DFT results

V8N (P42/mnm), (100) surface, 8.6 Å film
functional: r²SCAN+rVV10
electron work function: 4.86 eV

Ag₂CaSe₄Te (110) (Imma), 8.5 Å thin film
functional: DFT-LDA
electron work function: 5.04 eV